{"formula": "adsorbate-free In2O3(111) in the bixbyite structure", "case": "surface In atom (bonded to 5 O, and to F of the adsorbate; 0.9 Å below the adsorbate-free surface's top heavy atom; one of 2 alike) beside reacted SiF4 (split into F3Si (on O) and F (on In)), surface coverage 0.56 nm⁻²", "xc": "r2SCAN ΔSCF on r2SCAN+rVV10 geometries", "remark": "its lab check passed, but had no case like this; other products may be lower", "In 3d5/2 BE shift from the substrate signal [eV]": 0.30, "In 3d5/2 XPS shift due to initial-state effects, measured from the substrate's own peak [eV]": 0.07, "final-state relaxation term in BE(In 3d5/2) − BE(substrate In 3d5/2) [eV]": 0.23}
{"formula": "bare InP (110) substrate", "case": "surface In atom (bonded to 3 P, and to N of the adsorbate; 0.3 Å below the adsorbate-free surface's top heavy atom) beside intact adsorbed SiMe2(NMe2)2, surface coverage 0.68 nm⁻²", "xc": "r2SCAN ΔSCF on r2SCAN+rVV10 geometries", "remark": "its lab check passed, but had no case like this", "In 3d5/2 BE shift from the substrate signal [eV]": 0.05, "In 3d5/2 XPS shift due to initial-state effects, measured from the substrate's own peak [eV]": -0.15, "final-state relaxation term in BE(In 3d5/2) − BE(substrate In 3d5/2) [eV]": 0.20}